First-principles data

Formula, Symmetry, Case, Theory, Remark, Result
InGa5Bi6, P3m1, -3% biaxial strain in the (0001) plane, DFT (PBEsol), -, wavenumber of the lowest-lying optical phonon at the Brillouin zone centre (negative if imaginary) 17.35 cm^-1
WAl, #194, using the TaAl cell parameters, hybrid DFT (HSE06), -, calculated band gap E_g 0.0 eV
MgCdZnS₃, #156, under biaxial strain of -3.6% in the (0001) plane, MACE-MPA-0 (machine-learned potential), -, cell volume per atom 22 Å³/atom
Y6As2PSb3, C2/m, -, OFR2, -, electronic density of states near the Fermi level (within about 0.4 eV) 0.157 states/eV per atom
Ti₂Ge₃C₅, #160, using the Ti₂Si₃C₅ cell parameters, hybrid DFT (HSE06), -, calculated band gap E_g 1.4 eV
Ga₃Al₄As₇, #160, -, PET-MAD-S 1.6+D3(BJ) (machine-learned potential), without LO-TO splitting, maximum zone-center phonon frequency (no LO-TO splitting) 390 cm^-1
HfTi₂NbN₄, #25, using the HfZr₂NbN₄ cell parameters, OFR2, -, electronic density of states near the Fermi level (within about 0.2 eV) 0.503 states/eV per atom
Be₄IrAl, #216, -, DFT (PBEsol), -, enthalpy of formation -0.6 eV atom⁻¹